Calculations on r-TiAl₂ (at p = 5 GPa) with vdW-DF-cx yield a density of states within about 0.4 eV of the Fermi level of 0.440 states/eV per atom.

With PBEsol, we obtain for the nickel aluminum silicide Ni₁₂AlSi₃ (P4/mmm) (uniaxial strain ∥ [001]: +3%) a density of states within about 0.4 eV of the Fermi level of 0.814 states/eV per atom, an energy relative to the unstrained cell of 6.034 meV/atom and a uniaxial stress, positive in tension of 6.450 GPa.

With r2SCAN, we obtain for W₂Pd₂AgAu intermetallic (Imma) (at p = 8 GPa) a density of states within about 0.4 eV of the Fermi level of 0.418 states/eV per atom.

With r2SCAN, we obtain for ordered NbMo₂.₅W₂.₅ (P2/c) ((001) plane strained biaxially by +1%) a density of states within about 0.4 eV of the Fermi level of 0.465 states/eV per atom, an energy relative to the unstrained cell of 5.248 meV/atom and a mean in-plane stress, positive in tension of 5.216 GPa.

Calculations on TaNb₂MoCo₈ intermetallic (P3m1) (at p = 5 GPa) with r2SCAN yield a density of states within about 0.4 eV of the Fermi level of 1.134 states/eV per atom, a spin polarisation near the Fermi level of -24.50 % and a largest spin moment on one atom of 1.722 μB.

With HSE06, we obtain for the nickel tungsten selenide NiWSe₄ (P2/c) (uniaxial strain ∥ [100]: +0.75%) a density of states within about 0.4 eV of the Fermi level of 0.458 states/eV per atom.

With TM, we obtain for the hafnium tantalum ruthenium nitride Hf₃Ta₂RuN₆ (P3m1) a density of states within about 0.4 eV of the Fermi level of 0.317 states/eV per atom.

Calculations on the calcium bismuth oxide Ca₇Bi₃O₂ (I4/mmm) ((001) plane strained biaxially by +0.8%) with HSE06 yield a density of states within about 0.4 eV of the Fermi level of 0.340 states/eV per atom, an energy relative to the unstrained cell of 0.838 meV/atom and a mean in-plane stress, positive in tension of 0.618 GPa.

Calculations on the lithium ruthenium oxide LiRuO₃ (R3̄c) with mBEEF yield a density of states within about 0.4 eV of the Fermi level of 0.614 states/eV per atom.

Calculations on Pd2AgSn (Pmmm) with r2SCAN-L yield a density of states within about 0.4 eV of the Fermi level of 0.480 states/eV per atom.

With PBEsol, we obtain for HfMn₂AsP (P4/mmm) a density of states within about 0.4 eV of the Fermi level of 0.844 states/eV per atom.

Calculations on the barium strontium iron oxide Ba₂SrFe₃O₉ (P3̄m1) (+1.5% shear, axes [112̄0] and [11̄00]) with r2SCAN+rVV10 (remark: doubtful: the cells may differ in a second way, such as a distortion that only some of them made, so their differences needn't come from the stated change) yield a density of states within about 0.4 eV of the Fermi level of 0.143 states/eV per atom, a spin polarisation near the Fermi level of 35.30 % and a largest spin moment on one atom of 3.338 μB.

With r2SCAN, we obtain for Co₂Cu₂Ni intermetallic (P1̄) (61% unlike-species pairs, P1̄ ordering) a density of states within about 0.4 eV of the Fermi level of 0.729 states/eV per atom, a spin polarisation near the Fermi level of -63.11 %, a shear modulus (Hill average) of 68.35 GPa, a Young's modulus (Hill average) of 182.3 GPa, a highest zone-centre vibration of the computed cell of 287.1 cm⁻¹ and a largest spin moment on one atom of 1.981 μB.

With r2SCAN+rVV10, we obtain for Mg2Si (Pnma) a density of states within about 0.4 eV of the Fermi level of 0.163 states/eV per atom.

With r2SCAN+SOC, we obtain for Zr₂VAl₃ intermetallic (R3̄m) (↑↓↑↓ spin stacking of (0001) planes) a density of states within about 0.4 eV of the Fermi level of 0.482 states/eV per atom, a largest spin moment on one atom of 2.100 μB and a largest orbital moment on one atom, in size of 0.040 μB.

With r2SCAN, we obtain for Ge₂Pb₇C₃ (Cm) a density of states within about 0.4 eV of the Fermi level of 0.337 states/eV per atom.

With r2SCAN, we obtain for the lanthanum copper oxide LaCu₃O₄ (Pm3̄n) (at p = 4 GPa) a density of states within about 0.4 eV of the Fermi level of 0.398 states/eV per atom.

With PBEsol, we obtain for the palladium gold germanide Pd₈AuGe₂ (C2/m) ((001) plane strained biaxially by +3%) a density of states within about 0.4 eV of the Fermi level of 0.502 states/eV per atom, an energy relative to the unstrained cell of 16.73 meV/atom and a mean in-plane stress, positive in tension of 5.629 GPa.

Calculations on Fe₄MnPdPt₄Ni₂ (P4mm) with r2SCAN yield a density of states within about 0.4 eV of the Fermi level of 0.679 states/eV per atom, a spin polarisation near the Fermi level of -54.96 % and a largest spin moment on one atom of 3.900 μB.

Calculations on the manganese iron cobalt germanide MnFeCo₂Ge₂ (Pmc2₁) with PBEsol yield a density of states within about 0.4 eV of the Fermi level of 0.829 states/eV per atom, a spin polarisation near the Fermi level of -38.99 % and a largest spin moment on one atom of 2.951 μB.

With rev-vdW-DF2, we obtain for the tungsten titanium molybdenum telluride W₂TiMoTe₈ (P3m1) (uniaxial strain ∥ [11̄00]: -0.8%) a density of states within about 0.4 eV of the Fermi level of 0.339 states/eV per atom, an energy relative to the unstrained cell of 0.416 meV/atom and a uniaxial stress, positive in tension of -0.642 GPa.

Calculations on Cu2GeSe3 (Cm) with SOGGA11 yield a density of states within about 0.4 eV of the Fermi level of 0.395 states/eV per atom.

Calculations on Cu₂SiTe₃ (Cm) with WC yield a density of states within about 0.4 eV of the Fermi level of 0.324 states/eV per atom.

Calculations on manganese(III) fluoride (Pm3̄m) (↑↓↑↓ spin stacking of (001) planes) with PBEsol yield a density of states within about 0.4 eV of the Fermi level of 0.209 states/eV per atom, a largest spin moment on one atom of 3.598 μB and an energy relative to the ferromagnetic start of 81.76 meV per Mn atom. Experimentally, MnF3 (monoclinic, C2/c) has an ordered moment of 4 μB (for Mn, 4.2 K).

Calculations on the barium manganese copper silicide Ba₄MnCuSi₆ (Fmm2) with LDA (remark: not the ground state) yield a density of states within about 0.4 eV of the Fermi level of 0.584 states/eV per atom, a spin polarisation near the Fermi level of -22.05 % and a largest spin moment on one atom of 3.133 μB.

With OFR2, we obtain for W5Si3 (I4/mcm) (at 6 GPa) a density of states within about 0.4 eV of the Fermi level of 0.549 states/eV per atom.

With PBEsol, we obtain for Zn7CuO8 (P4/mmm) a density of states within about 0.4 eV of the Fermi level of 0.133 states/eV per atom, a spin polarisation near the Fermi level of -11.56 % and a largest spin moment on one atom of 0.277 μB.

Calculations on NbW₃Co₈ intermetallic (P4̄m2) with LDA yield a density of states within about 0.4 eV of the Fermi level of 1.699 states/eV per atom and a largest spin moment on one atom of 0.005 μB.

With v2-sregTM, we obtain for Sc₄CSeS₂ (F222) a density of states within about 0.4 eV of the Fermi level of 0.373 states/eV per atom.

Calculations on C₄N₅S₃ (P1̄) (uniaxial strain ∥ [010]: +1%) with rVV10 yield a density of states within about 0.4 eV of the Fermi level of 0.184 states/eV per atom, an energy relative to the unstrained cell of 0.089 meV/atom and a uniaxial stress, positive in tension of 0.255 GPa.

With vdW-DF-C09, we obtain for Pt₂Ag₅Au₅ intermetallic (Pmmm) (uniaxial strain ∥ [010]: +2%) a density of states within about 0.4 eV of the Fermi level of 0.373 states/eV per atom.

With PBEsol, we obtain for ordered Au₂Sn₀.₅Ge₀.₅Sb (Cmmm) a density of states within about 0.4 eV of the Fermi level of 0.422 states/eV per atom.